HSE06 + transition-state theory with a kT/h prefactor gives a Si₂Ge≡Si• defect at the SiO2/Si0.5Ge0.5(001) interface, Si0.5Ge0.5 pseudomorphic to Si (0.8 Å into the Si0.5Ge0.5 from interface 2, total charge +1, reaction: Si-H + H in a bond of the channel → bare Si + H2) (remark: one path at one site in one model; the H2 is bound to the site; this method missed its lab check) a common logarithm of the zero-point-corrected back-reaction rate in s⁻¹ at 125 °C of 8.9 and a common logarithm of the zero-point-corrected back-reaction rate in s⁻¹ at 400 °C of 10.7.
r2SCAN + transition-state theory with a kT/h prefactor predicts that a near-interface Ga dangling bond with three N back-bonds at SiO2/GaN(1-100) (0.7 Å into the GaN from interface 2, total charge +1, reaction: Ga-H + H on an anion → bare Ga + H2) (remark: one path at one site in one model; not checked against measurements) has a common logarithm of the zero-point-corrected back-reaction rate in s⁻¹ at 125 °C of 9.8 and a common logarithm of the zero-point-corrected back-reaction rate in s⁻¹ at 400 °C of 11.3.
HISS + transition-state theory with a kT/h prefactor gives a Si dangling bond (backed by three Si) near the interface of Al2O3 on Si(001) (0.9 Å into the Si from interface 1, the upper (001) face of Si against Al2O3, total charge +1, reaction: Si-H → bare Si + H in a nearby bond) (remark: one path at one site in one model; the products have a lower arrangement; the same calculation in HSE06 missed its lab check) a common logarithm of the zero-point-corrected back-reaction rate in s⁻¹ at 125 °C of 6.2 and a common logarithm of the zero-point-corrected back-reaction rate in s⁻¹ at 400 °C of 9.2.
RPBE + transition-state theory with a kT/h prefactor gives a regular Si-O bond near the interface of HfO2/nitrided SiO2 on Si(001) (1.4 Å into the amorphous SiO2 from interface 2, the first interface of SiO2 with HfO2, total charge 0, reaction: Si-O + H2O → Si-OH + H-O) (remark: one path at one site in one model; not checked against measurements) a common logarithm of the zero-point-corrected back-reaction rate in s⁻¹ at 125 °C of 6.6 and a common logarithm of the zero-point-corrected back-reaction rate in s⁻¹ at 400 °C of 9.4.
RPBE + transition-state theory with a kT/h prefactor gives model 3 of the (Si2O)≡Si• dangling bond near the Si(001)/SiO2 interface (0.7 Å into the Si from interface 2, total charge 0, reaction: Si• + H2O → Si-OH + H) (remark: one path at one site in one model; the bonds that change differ from those named; the released atom ends up bonded, not free; only one step of a longer route, starting from an intermediate; not checked against measurements) a common logarithm of the zero-point-corrected back-reaction rate in s⁻¹ at 125 °C of 3.8 and a common logarithm of the zero-point-corrected back-reaction rate in s⁻¹ at 400 °C of 7.8.
HSE06 + transition-state theory with a kT/h prefactor gives a Si₂Ge≡Si• defect at the SiO2/Si0.75Ge0.25(110) interface, Si0.75Ge0.25 pseudomorphic to Si (0.8 Å into the Si0.75Ge0.25 from interface 2, total charge +1, reaction: Si-H + H on an anion → bare Si + H2) (remark: one path at one site in one model; the H2 is bound to the site; this method missed its lab check) a common logarithm of the zero-point-corrected back-reaction rate in s⁻¹ at 125 °C of 10.6 and a common logarithm of the zero-point-corrected back-reaction rate in s⁻¹ at 400 °C of 11.8.
HSE06 + transition-state theory with a kT/h prefactor gives near-interface oxygen vacancy in a-HfO2/a-SiO2, structural model 2 (2.6 Å into the amorphous HfO2 from interface 1, total charge 0, reaction: the O vacancy + H2 → 2 H on its cations) (remark: one path at one site in one model; the products have a lower arrangement; not checked against measurements) a common logarithm of the zero-point-corrected back-reaction rate in s⁻¹ at 125 °C of -18.3 and a common logarithm of the zero-point-corrected back-reaction rate in s⁻¹ at 400 °C of -5.3.
HISS + transition-state theory with a kT/h prefactor gives a regular O atom near the interface of amorphous Al2O3 on SnO(001) (2.6 Å into the amorphous Al2O3 from interface 2, total charge +1, reaction: O-H → H on another O, sought towards the channel's middle) (remark: one path at one site in one model; not checked against measurements) a common logarithm of the zero-point-corrected back-reaction rate in s⁻¹ at 125 °C of -2.3 and a common logarithm of the zero-point-corrected back-reaction rate in s⁻¹ at 400 °C of 4.2.
r2SCAN + transition-state theory with a kT/h prefactor predicts that a near-interface V_O at the 4H-SiC(0001)/Al2O3 interface (3.4 Å into the amorphous Al2O3 from interface 1, the Si face, (0001), of 4H-SiC against Al2O3, total charge +1, reaction: H in the O vacancy → the vacancy + H on a nearby anion) (remark: one path at one site in one model; may include a change elsewhere in the stack; more than one step, with one saddle converged; the products have a lower arrangement; not checked against measurements) has a common logarithm of the zero-point-corrected back-reaction rate in s⁻¹ at 125 °C of -0.3 and a common logarithm of the zero-point-corrected back-reaction rate in s⁻¹ at 400 °C of 5.3.
r2SCAN + transition-state theory with a kT/h prefactor predicts that near-interface V_O for SiO2 on the polar c-plane faces of 4H-SiC (5.2 Å into the amorphous SiO2 from interface 1, the Si face, (0001), of 4H-SiC against SiO2, total charge +1, reaction: Si-H-Si → Si-Si + H on a nearby anion) (remark: one path at one site in one model; the products have a lower arrangement; not checked against measurements) has a common logarithm of the zero-point-corrected back-reaction rate in s⁻¹ at 125 °C of -2.7 and a common logarithm of the zero-point-corrected back-reaction rate in s⁻¹ at 400 °C of 3.9.
r2SCAN+rVV10 + transition-state theory with a kT/h prefactor predicts that an O-vacancy defect near the Al2O3–In0.5Ga0.5As(001) (cation-terminated) interface (5.8 Å into the amorphous Al2O3 from interface 1, the upper cation-terminated (001) face of In0.5Ga0.5As against Al2O3, total charge 0, reaction: the O vacancy + H2 → 2 H on its cations) (remark: one path at one site in one model; the H2 is bound to the site; not checked against measurements) has a common logarithm of the zero-point-corrected back-reaction rate in s⁻¹ at 125 °C of -11.5 and a common logarithm of the zero-point-corrected back-reaction rate in s⁻¹ at 400 °C of -1.3.